Within PBEsol on r²SCAN+rVV10 geometries, a short-circuited Ni(111)/wurtzite AlN(0001)/Ni(111) capacitor (ferroelectric: 8 cation layers, single domain, electrodes: FCC Ni strained to the ferroelectric, interfaces: abrupt) (remark: not checked against measurements) is found to have an E_⊥ in the film (normal to the film plane, negative if opposing P) of 1.3 MV/cm.
a wurtzite Al0.67Sc0.33N(0001) film sandwiched between V-terminated VN(111) electrodes under short-circuit conditions (8-cation-layer film, minority cations ordered in zigzag chains, NaCl-type VN electrodes strained to the film's lattice, monodomain, sharp interfaces) was studied in PBEsol on r²SCAN+rVV10 geometries (remark: not checked against measurements; an electrode reconstructed), where its E_⊥ in the film (normal to the film plane, negative if opposing P) equals 4.0 MV/cm.
a shorted capacitor of wurtzite AlN (0001) between VO2-ended SrVO3(001) electrodes (8 cation planes thick, cubic perovskite SrVO3 strained to fit the film, abrupt single-domain model) was studied in RPBE on r²SCAN+rVV10 geometries (remark: not checked against measurements; an electrode reconstructed; sensitive to spin), where its E_⊥ in the film (normal to the film plane, negative if opposing P) equals -9.0 MV/cm.
the short-circuited CoSi2/o-Hf0.5Zr0.5O2/CoSi2 heterostructure (polar Pca2_1 phase, Co-terminated electrodes, all layers (001)-oriented) (monodomain ordered-alloy film 8 cation layers thick, fluorite-type CoSi2 strained into registry with it, atomically sharp interfaces, cubic fluorite taken as zero polarization) was studied in PBEsol on r²SCAN+rVV10 geometries (remark: not checked against measurements; the electrode is strained by up to 5.1%), where its E_⊥ in the film (normal to the film plane, negative if opposing P) equals 6.1 MV/cm.
Within RPBE on r²SCAN+rVV10 geometries, a shorted capacitor of polar (Pca21) ZrO2 (001) between Mo-ended MoN(0001) electrodes (8 cation planes thick, NiAs-type MoN strained to fit the film, abrupt single-domain model, polarization counted from cubic fluorite) (remark: not checked against measurements; the electrode is strained by up to 7.6%) is found to have an E_⊥ in the film (normal to the film plane, negative if opposing P) of 3.8 MV/cm.
a short-circuited Al(111)/wurtzite Al0.67Sc0.33N(0001)/Al(111) capacitor (8 cation planes thick, ordered alloy with zigzag chains of the rarer cation, fcc Al strained to fit the film, abrupt single-domain model, with 1 N added for each outermost cation at its top interface, polarized away from the top interface) was studied in PBEsol on r²SCAN+rVV10 geometries (remark: not checked against measurements; an electrode reconstructed), where its E_⊥ in the film (normal to the film plane, negative if opposing P) equals -2.6 MV/cm.
Within RPBE on r²SCAN+rVV10 geometries, a shorted capacitor of tetragonal (P4mm) KNbO3 (001) between Co-ended CoAl(001) electrodes (17 cation planes thick, ending in NbO2, CsCl-type CoAl strained to fit the film, abrupt single-domain model) (remark: not checked against measurements; sensitive to the k-mesh; carriers spilled into the film in r2SCAN+rVV10, so barriers and fields reflect a pinned band edge, not the interface) is found to have an E_⊥ in the film (normal to the film plane, negative if opposing P) of -2.3 MV/cm.
the HfN/o-ZrO2/HfN stack in short circuit ((001)-oriented Pca2_1 film, Hf-terminated (111) electrodes) (8 cation monolayers, rocksalt HfN epitaxially strained to the ferroelectric, atomically sharp interfaces, monodomain, P referenced to the Fm-3m fluorite phase) was studied in PBEsol on r²SCAN+rVV10 geometries (remark: not checked against measurements; a band edge is near the Fermi level in r2SCAN+rVV10, so carriers may spill into the film), where its E_⊥ in the film (normal to the film plane, negative if opposing P) equals -3.3 MV/cm.
a wurtzite AlN(0001) film sandwiched between Ti-terminated TiN(111) electrodes under short-circuit conditions (monodomain ferroelectric 12 cation layers thick, rocksalt-structured TiN strained to be commensurate with it, sharp interfaces) was studied in PBEsol on r²SCAN+rVV10 geometries (remark: not checked against measurements; sensitive to spin), where its E_⊥ in the film (normal to the film plane, negative if opposing P) equals 1.0 MV/cm.
a tetragonal P4mm PbTiO3(001) ferroelectric capacitor with Pd(001) electrodes under short-circuit boundary conditions (17 cation planes thick, ending in PbO, fcc Pd strained to fit the film, abrupt single-domain model) was studied in RPBE on r²SCAN+rVV10 geometries (remark: not checked against measurements), where its E_⊥ in the film (normal to the film plane, negative if opposing P) equals -2.2 MV/cm.
Within TASK on r²SCAN+rVV10 geometries, wurtzite Al0.67Sc0.33N(0001) sandwiched between short-circuited Ti(0001) electrodes (8 cation monolayers, zigzag-chain minority-cation order, hcp Ti epitaxially strained to the film, single-domain state) (remark: not checked against measurements; an electrode reconstructed; an interface reacted) is found to have an E_⊥ in the film (normal to the film plane, negative if opposing P) of 1.7 MV/cm.
a ferroelectric Pca2_1 Hf0.5Zr0.5O2(001) film sandwiched between W(110) electrodes under short-circuit conditions (thickness 8 cation layers, ordered alloy, bcc-W strained to the film's in-plane lattice, single domain, abrupt interfaces, cubic fluorite as the polarization reference, top interface enriched by 1/2 O per outermost cation, polarization pointing down) was studied in r²SCAN+rVV10 (remark: not checked against measurements), where its E_⊥ in the film (normal to the film plane, negative if opposing P) equals 1.1 MV/cm.
a short-circuited Pt(111)/wurtzite AlN(0001)/Pt(111) capacitor (ferroelectric: 12 cation layers, single domain, electrodes: FCC Pt strained to the ferroelectric, interfaces: abrupt) was studied in PBEsol on r²SCAN+rVV10 geometries (remark: not checked against measurements; an electrode reconstructed), where its E_⊥ in the film (normal to the film plane, negative if opposing P) equals -0.2 MV/cm.
the ZrB2/o-ZrO2/ZrB2 stack in short circuit ((001)-oriented Pca2_1 film, B-terminated (0001) electrodes) (8-cation-layer monodomain film, abrupt interfaces, AlB2-type ZrB2 electrodes strained to match, cubic fluorite as the polarization reference) was studied in RPBE on r²SCAN+rVV10 geometries (remark: not checked against measurements), where its E_⊥ in the film (normal to the film plane, negative if opposing P) equals 0.8 MV/cm.
Within RPBE on r²SCAN+rVV10 geometries, a wurtzite GaN(0001) film sandwiched between N-terminated ZrN(111) electrodes under short-circuit conditions (monodomain ferroelectric 8 cation layers thick, rocksalt-structured ZrN strained to be commensurate with it, sharp interfaces) (remark: not checked against measurements; carriers spilled into the film in r2SCAN+rVV10, so barriers and fields reflect a pinned band edge, not the interface) is found to have an E_⊥ in the film (normal to the film plane, negative if opposing P) of 6.1 MV/cm.
a short-circuited W(110)/wurtzite Al0.67Sc0.33N(0001)/W(110) capacitor (6-cation-layer monodomain film, minority cations ordered in zigzag chains, sharp interfaces, bcc W electrodes strained to the film lattice) was studied in LDA on r²SCAN+rVV10 geometries (remark: not checked against measurements; the film is so thin that its interfaces distort its middle), where its E_⊥ in the film (normal to the film plane, negative if opposing P) equals 4.4 MV/cm.
ferroelectric orthorhombic (Pca2_1) ZrO2(001) sandwiched between NiAl(110) electrodes under short-circuit conditions (8-cation-layer monodomain film, abrupt interfaces, CsCl-type NiAl electrodes strained to match, cubic fluorite as the polarization reference) was studied in PBEsol on r²SCAN+rVV10 geometries (remark: not checked against measurements; the electrode is strained by up to 7.8%; an electrode reconstructed), where its E_⊥ in the film (normal to the film plane, negative if opposing P) equals -2.0 MV/cm.
FE Hf0.5Zr0.5O2(111) (Pca2_1) between (111)-oriented platinum plates with no voltage across them (t_FE = 6 cation layers, ordered alloy, Pt (FCC) strained to match the FE, single domain, abrupt metal/FE interfaces, P = 0 for cubic fluorite) was studied in r²SCAN+rVV10 (remark: not checked against measurements; an electrode reconstructed), where its E_⊥ in the film (normal to the film plane, negative if opposing P) equals 0.1 MV/cm.
Within RPBE on r²SCAN+rVV10 geometries, a short-circuited Pt(111)/wurtzite Ga0.67Sc0.33N(0001)/Pt(111) capacitor (single-domain film of 8 cation layers, minority cations ordered in zigzag chains, sharp interfaces, fcc Pt electrodes strained to the film lattice) (remark: not checked against measurements) is found to have an E_⊥ in the film (normal to the film plane, negative if opposing P) of 1.4 MV/cm.
FE HfO2(111) (Pca2_1) between (111)-oriented platinum plates with no voltage across them (thickness 6 cation planes, fcc-Pt strained in plane to the ferroelectric, atomically sharp interfaces, monodomain, polarization with respect to the cubic fluorite phase) was studied in RPBE on r²SCAN+rVV10 geometries (remark: not checked against measurements; an electrode reconstructed), where its E_⊥ in the film (normal to the film plane, negative if opposing P) equals 0.7 MV/cm.
a short-circuited WN(0001)/Ga0.67Sc0.33N(0001)/WN(0001) capacitor with a wurtzite film and N-terminated electrodes (8 cation layers thick, ordered alloy with zigzag minority-cation chains, NiAs-type WN strained to match the film, abrupt interfaces, single domain) was studied in LDA on r²SCAN+rVV10 geometries (remark: not checked against measurements; an electrode reconstructed), where its E_⊥ in the film (normal to the film plane, negative if opposing P) equals -2.4 MV/cm.
Within LDA on r²SCAN+rVV10 geometries, a shorted capacitor of polar (Pca21) HfO2 (001) between Ta-ended TaC(111) electrodes (8 cation planes thick, rock-salt TaC strained to fit the film, abrupt single-domain model, polarization counted from cubic fluorite) (remark: not checked against measurements) is found to have an E_⊥ in the film (normal to the film plane, negative if opposing P) of 3.3 MV/cm.
a shorted capacitor of tetragonal (P4mm) PbTiO3 (001) between RuO2-ended SrRuO3(001) electrodes (25 cation planes thick, ending in PbO, cubic perovskite SrRuO3 strained to fit the film, abrupt single-domain model) was studied in PBEsol on r²SCAN+rVV10 geometries (remark: not checked against measurements; carriers spilled into the film in r2SCAN+rVV10, so barriers and fields reflect a pinned band edge, not the interface), where its E_⊥ in the film (normal to the film plane, negative if opposing P) equals -2.4 MV/cm.
a monoclinic P21/c ZrO2 (001) film sandwiched between short-circuited W(110) electrodes (8 cation planes thick, clamped to the polar phase's lattice, twofold axis a along the polar phase's long axis, bcc W strained to fit the film, abrupt single-domain model) was studied in TASK on r²SCAN+rVV10 geometries (remark: not checked against measurements), where its out-of-plane electric field strength in the film equals 0.0 MV/cm.
Within RPBE on r²SCAN+rVV10 geometries, a short-circuited metal-ferroelectric-metal capacitor of P4mm PbZr0.5Ti0.5O3(001) with MoO2-terminated SrMoO3(001) as the metal (17 cation planes thick, ending in PbO, ordered alloy, cubic perovskite SrMoO3 strained to fit the film, abrupt single-domain model) (remark: not checked against measurements; sensitive to spin; carriers spilled into the film in r2SCAN+rVV10, so barriers and fields reflect a pinned band edge, not the interface) is found to have an E_⊥ in the film (normal to the film plane, negative if opposing P) of -3.2 MV/cm.
a ferroelectric Pca2_1 Hf0.5Zr0.5O2(001) film sandwiched between Mo(110) electrodes under short-circuit conditions (thickness 6 cation planes, chemically ordered alloy, bcc-Mo strained in plane to the ferroelectric, atomically sharp interfaces, monodomain, polarization with respect to the cubic fluorite phase) was studied in PBEsol on r²SCAN+rVV10 geometries (remark: not checked against measurements; the film is so thin that its interfaces distort its middle), where its E_⊥ in the film (normal to the film plane, negative if opposing P) equals -1.1 MV/cm.
Within PBEsol on r²SCAN+rVV10 geometries, the TiN/o-Hf0.5Zr0.5O2/TiN stack in short circuit ((001)-oriented Pca2_1 film, Ti-terminated (111) electrodes) (8 cation planes thick, ordered alloy, rock-salt TiN strained to fit the film, abrupt single-domain model, polarization counted from cubic fluorite, with 1/6 O removed for each outermost cation at its top interface, polarized toward the top interface) (remark: not checked against measurements; a band edge is near the Fermi level in r2SCAN+rVV10, so carriers may spill into the film) is found to have an E_⊥ in the film (normal to the film plane, negative if opposing P) of -2.4 MV/cm.
a short-circuited SrVO3(001)/ZrO2(001)/SrVO3(001) capacitor with a polar Pca2_1 film and SrO-terminated electrodes (8 cation planes thick, cubic perovskite SrVO3 strained to fit the film, abrupt single-domain model, polarization counted from cubic fluorite) was studied in PBEsol on r²SCAN+rVV10 geometries (remark: not checked against measurements; the electrode is strained by up to 6.3%; sensitive to spin), where its E_⊥ in the film (normal to the film plane, negative if opposing P) equals 1.2 MV/cm.
Within TASK on r²SCAN+rVV10 geometries, a short-circuited metal-ferroelectric-metal capacitor of P4mm BaTiO3(001) with SrO-terminated SrRuO3(001) as the metal (single-domain TiO2-terminated slab at -0.6% biaxial misfit strain, 17 cation layers thick, cubic perovskite SrRuO3 constrained to the slab's in-plane lattice, abrupt contacts) (remark: not checked against measurements; sensitive to spin) is found to have an E_⊥ in the film (normal to the film plane, negative if opposing P) of -3.1 MV/cm.
Within r²SCAN+rVV10, a tetragonal P4mm BaTiO3(001) ferroelectric capacitor with Pt(001) electrodes under short-circuit boundary conditions (13 cation planes thick, ending in BaO, fcc Pt strained to fit the film, abrupt single-domain model) (remark: not checked against measurements) is found to have an E_⊥ in the film (normal to the film plane, negative if opposing P) of 1.8 MV/cm.
Within r²SCAN+rVV10, a shorted capacitor of tetragonal (P4mm) KNbO3 (001) between Al(001) electrodes (16 cation planes thick, ending in NbO2 below and KO above, fcc Al strained to fit the film, abrupt single-domain model, polarized toward the top interface) (remark: not checked against measurements; an electrode reconstructed; sensitive to the k-mesh; carriers spilled into the film in r2SCAN+rVV10, so barriers and fields reflect a pinned band edge, not the interface) is found to have an E_⊥ in the film (normal to the film plane, negative if opposing P) of 0.3 MV/cm.
a TiN(001)/P4mm-PbTiO3(001)/TiN(001) capacitor under short-circuit boundary conditions (16 cation planes thick, ending in TiO2 below and PbO above, rock-salt TiN strained to fit the film, abrupt single-domain model, polarized toward the top interface) was studied in RPBE on r²SCAN+rVV10 geometries (remark: not checked against measurements; the electrode is strained by up to 8.1%; sensitive to the k-mesh; carriers spilled into the film in r2SCAN+rVV10, so barriers and fields reflect a pinned band edge, not the interface), where its E_⊥ in the film (normal to the film plane, negative if opposing P) equals -0.6 MV/cm.